DFT results

According to r2SCAN meta-GGA, Cr at a substitutional site in bcc Ta (1/32 substitution) has an a-axis lattice constant of 3.293 Å, an average distance from the dopant site to its 8 nearest neighbors of 2.757 Å and a relative change in volume per atom of -1.104 %.
At the r2SCAN meta-GGA level, a neutral Al vacancy (site 5 of 5) in Al₉CoMo₂ (P1, no. 1) (36-atom supercell) shows a N(E) within ~0.4 eV of EF of 0.538 states/eV per atom.
At the SevenNet-l3i5 (machine-learned potential) level, Br substituting for O (site 1 of 2) in SiO2 (P6322) (1 in 24) shows a substitutional energy of 4.75 eV.
At the HSE06 hybrid DFT level, Sn₂PbSSe₂(110) (I4/mmm, no. 139) (11.8 Å thick film) (remark: doubtful: it includes the strain energy of another functional's geometry) shows a surface energy σ of 0.06 J m-2.
According to r2SCAN+rVV10, Pd replacing Si in chalcopyrite MgSiAs₂ (1/16 substitution) has a total spin magnetic moment of the cell of 2 μB and a largest atomic spin magnetic moment of 0.418 μB.
At the HSE06 hybrid DFT level, Al₂In₃P₂As₃(100) (Imm2, no. 44) (4.1 Å thick film) shows a theoretical minimum vertical band gap of 2.411 eV.
At the PET-MAD-S 1.6 (machine-learned potential) level, Au₂SrBaAsP (C222₁, no. 20) shows a vt (polycrystal) of 1.973 km/s and a Debye temperature ΘD from the average sound velocity of 222.6 K.
According to DFT (PBEsol), the (11-20) surface of LaNiCu2 (R3m) (6.2 Å film) has a work function of 3.66 eV.
According to r2SCAN+rVV10, Re replacing As (6-fold site) in As₂Se₃ (C2/m, no. 12) (1/12 substitution) (remark: doubtful) has a largest atomic spin magnetic moment of 1.275 μB.
According to DFT (PBEsol), PtMo₄Ta₅(101) (P4/mmm, no. 123) (12.6 Å thick film) (remark: doubtful: the cells may differ in a second way, such as a distortion that only some of them made, so their differences needn't come from the stated change) has a work function of 3.91 eV.
According to DFT (PBEsol), MoZr₂Si₆(001) (C222, no. 21) (20.0 Å thick film) has a surface energy σ of 1.84 J m-2.
At the HISS level, Zn₂Cu₄Y₃ (C2/m, no. 12) shows a theoretical energy gap of 0.00 eV.
According to PET-OMAD-S (machine-learned potential), Ti₂Zr₂N₃ (C2/m, no. 12) has a cell volume per atom of 12.1 Å³/atom.
According to HSE03, the (11-20) surface of TaMo2C (P63/mmc) (7.5 Å film) has a N(E) within ~0.2 eV of EF of 0.632 states/eV per atom.
According to r2SCAN meta-GGA, S replacing Br in OsCs₂Cl₅Br (I4mm, no. 107) (1/4 substitution) has an a-axis lattice constant of 7.358 Å, a lattice constant c of 10.40 Å, a mean dopant–nearest-neighbour distance of 2.180 Å and a relative change in volume per atom of -0.011 %.
According to DFT-LDA, As replacing S in Ti₄C₂SSe (P6̄m2, no. 187) (1/4 substitution) (remark: doubtful: it includes the strain energy of another functional's geometry) has a substitutional energy of 2.00 eV.
According to HSE06 hybrid DFT, a neutral F interstitial defect in Ge₁₅C (P1, no. 1) (32-atom supercell) has a N(E) within ~0.4 eV of EF of 0.124 states/eV per atom.
According to vdW-DF-C09, Cd replacing Au in Rb₄Au₂SbBi (Amm2, no. 38) (1/8 substitution) (remark: doubtful) has a total spin magnetic moment of the cell of 0.244 μB and a largest atomic spin magnetic moment of 0.048 μB.
According to HSE06 hybrid DFT, KAsF₆(001) (C2/m, no. 12) (12.6 Å thick film) has a theoretical energy gap of 8.33 eV.
According to MACE-MPA-0 (machine-learned potential), Hf6Ta4AlGaC4 (Cm) has a vt (polycrystal) of 2.261 km/s and a Debye temperature ΘD from the average sound velocity of 298.1 K.
According to GW (G0W0 from r2SCAN), Pb replacing In in tetragonal InKRb₂F₆ (1/4 substitution) has a theoretical energy gap between occupied and unoccupied states of 3.559 eV.
At the r2SCAN meta-GGA level, Ni replacing Pt (8-fold site) in Zn₇AuPt₂ (P3m1, no. 156) (1/6 substitution) shows an a-axis lattice constant of 4.273 Å, a lattice constant c of 10.14 Å, an average distance from the dopant site to its 8 nearest neighbors of 2.468 Å and a relative change in volume per atom of -1.341 %.
According to TM, Te replacing S (site 2 of 3) in a sheet of Pt₂HfS₃Se₃ (1/9 substitution) has an E_vac − E_CBM of 4.53 eV.
At the HSE06 hybrid DFT level, a neutral Sb antisite on the Al site (site 2 of 2) in Al₂Ga₄AsSb₅ (P1, no. 1) (36-atom supercell) shows a theoretical maximum gap around the Fermi energy of 0.397 eV and a theoretical energy gap between occupied and unoccupied states of 0.371 eV.
According to r2SCAN+rVV10, CuBaO₂ (P3₁21, no. 152) has a ΔHf of -1.80 eV/atom.
At the HSE06 hybrid DFT level, Hf replacing La in Rh₂LaP₂ (Cmme, no. 67) (1/6 substitution) shows a N(E) within ~0.4 eV of EF of 0.307 states/eV per atom.
At the optB88-vdW level, Sb replacing S (site 1 of 7) in Sn₂Ta₂S₇Se (P3m1, no. 156) (1/28 substitution) (remark: doubtful: it includes the strain energy of another functional's geometry) shows a substitutional energy of 2.02 eV.
At the r2SCAN+D3(BJ) level, Hf₄S₅Se₂Te (Cm, no. 8) shows an a-axis lattice constant of 25.23 Å, a lattice constant b of 3.697 Å and a lattice constant c of 6.405 Å.
At the r2SCAN+SOC level, a neutral Ag-on-Al antisite (next to 8 Al and 4 Ti) in TiAgCuAl9 (P4mm) (24-atom cell, from the pure elements) shows a defect formation enthalpy ΔHf of 0.73 eV.
At the HSE06 hybrid DFT level, Al₆Ti(100) (C2/m, no. 12) (4.7 Å thick film) shows a theoretical energy gap of 0.00 eV.
At the AM05 level, C replacing N (next to 3 Cr and 3 Nb) in MoNbCr₂N₄ (P3m1, no. 156) (1/16 substitution) shows a N(E) within ~0.4 eV of EF of 0.507 states/eV per atom.
According to r2SCAN+D3(BJ), a two-dimensional structure of SnHf₂Se₆ (P3̄1m, no. 162) (1-layer) has a theoretical energy gap of 0.52 eV.